Calculations on a defect pair of a titanium dopant on an aluminum site and a silicon dopant on an aluminum site (Ti_Al–Si_Al) in AlN (charge -1, spin 3/2, about C1 symmetry, nucleus: Ti with 4 N at 2.07 to 2.24 Å, part of the defect and with the most spin) with DD-PBE0 on HSE06 geometries (remark: transition-metal guests' couplings missed their lab check; the orbital term is left out, and may be large) yield an axial ⁴⁷Ti hyperfine coupling b (A∥ = a + 2b) of -1.82 MHz.

Calculations on a defect pair of a titanium dopant on a hafnium site and a fluorine dopant on an oxygen site (Ti_Hf–F_O) in HfSiO4 [I41/amd] (charge -1, spin 1, about Cs symmetry, nucleus: Ti with 7 O at 2.11 to 2.36 Å, part of the defect and with the most spin) with HSE (remark: transition-metal guests' couplings missed their lab check; the orbital term is left out, and may be large) yield an axial ⁴⁷Ti hyperfine coupling b (A∥ = a + 2b) of -4.99 MHz.

With HSE, we obtain for Pt on Ti's site in rutile TiO2 [P42/mnm] (charge -1, spin 1/2, about D2h symmetry, nucleus: Ti with 6 O at 1.91 to 2.01 Å, 2.95 Å from the atom with the most spin, mean of 2 alike) (remark: hardly checked against measurements for such a metal; the orbital term is left out, and may be large) an axial ⁴⁷Ti hyperfine coupling b (A∥ = a + 2b) of -0.39 MHz.

With r²SCAN on HSE06 geometries, we obtain for a defect pair of a titanium dopant on a zirconium site and a gallium dopant on a zirconium site (Ti_Zr–Ga_Zr) in monoclinic ZrO2 (charge 0, spin 1/2, about C1 symmetry, nucleus: Ti with 7 O at 1.85 to 2.48 Å, part of the defect, 1.96 Å from the atom with the most spin) (remark: transition-metal guests' couplings missed their lab check; a lower, rearranged state exists; the orbital term is left out, and may be large; in a test radical the isotropic part was over 25% off the all-electron value) an axial ⁴⁷Ti hyperfine coupling b (A∥ = a + 2b) of 0.19 MHz.

With r²SCAN on HSE06 geometries, we obtain for a defect pair of oxygen at an interstitial site and a titanium dopant on a silicon site (O_i–Ti_Si) in 4H-SiC (4H polytype, charge +1, spin 1/2, on the quasi-cubic site of Si, about Cs symmetry, nucleus: Ti with 1 O at 1.93 Å and 5 C at 1.97 to 2.83 Å, part of the defect, 2.35 Å from the atom with the most spin) (remark: transition-metal guests' couplings missed their lab check; the orbital term is left out, and may be large; in a test radical the isotropic part was over 25% off the all-electron value) an axial ⁴⁷Ti hyperfine coupling b (A∥ = a + 2b) of 2.34 MHz.

Calculations on a defect pair of a titanium dopant on a hafnium site and a lutetium dopant on a hafnium site (Ti_Hf–Lu_Hf) in monoclinic HfO2 [P21/c] (charge +2, spin 3/2, about C1 symmetry, nucleus: Ti with 7 O at 1.83 to 2.21 Å, part of the defect, 2.12 Å from the atom with the most spin) with PBEsol on HSE06 geometries (remark: transition-metal guests' couplings missed their lab check; the orbital term is left out, and may be large) yield an axial ⁴⁷Ti hyperfine coupling b (A∥ = a + 2b) of -0.02 MHz.

Calculations on a defect pair of a titanium dopant on a gallium site and an aluminum dopant on a gallium site (Ti_Ga–Al_Ga) in β-Ga2O3 (charge 0, spin 1/2, on the Ga site with 6 O at a mean 2.00 Å and the Ga site with 6 O at a mean 2.00 Å, about C1 symmetry, nucleus: Ti with 6 O at 1.96 to 2.15 Å, part of the defect and with the most spin) with PBEsol on HSE06 geometries (remark: transition-metal guests' couplings missed their lab check; the orbital term is left out, and may be large) yield an axial ⁴⁷Ti hyperfine coupling b (A∥ = a + 2b) of 12.2 MHz.